AlGa2As3 [P3m1], +3% biaxial strain in the (0001) plane, other dimensions held by GFN1-xTB (tight binding) -> lowest optical phonon at the zone centre (negative if imaginary) 45.84 cm⁻¹
CdMgPI [P3m1], +1% biaxial strain in the (0001) plane by PBE+D3(BJ) -> lowest optical phonon at the zone centre (negative if imaginary) 33.76 cm⁻¹
ZnMgO2 [I-42d], -0.5% biaxial strain in the (100) plane by DFT (PBEsol) -> lowest optical phonon at the zone centre (negative if imaginary) 148.7 cm⁻¹, mean electronic relative permittivity 3.760, long-wavelength refractive index (mean over directions) 1.939
zinc telluride [P63mc] by DFT (PBEsol) -> lowest optical phonon at the zone centre (negative if imaginary) 33.39 cm⁻¹
In4Ga4Sb3As5 [P3m1] by MACE-MPA-0 (machine-learned potential) -> lowest optical phonon at the zone centre (negative if imaginary) 21.80 cm⁻¹
InGaAlP3 [P3m1] by PET-OMat-S (machine-learned potential) -> lowest optical phonon at the zone centre (negative if imaginary) 40.84 cm⁻¹
protactinium tetrabromide [I41/amd] by MACE-MPA-0 (machine-learned potential) -> lowest optical phonon at the zone centre (negative if imaginary) 14.01 cm⁻¹
BST50 [Amm2], +2% biaxial strain in the (001) plane by DFT (PBEsol) -> lowest optical phonon at the zone centre (negative if imaginary) -186.0 cm⁻¹, mean electronic relative permittivity 6.165, long-wavelength refractive index (mean over directions) 2.483 [experimental value: Ba0.5Sr0.5TiO3 (alloy, Pm-3m): electronic permittivity = 5.37 (298 K, square of refractive index, film deposited at 0% OMR, refractive index squared), refractive index = 2.45 (film, at 470 nm, 298 K)]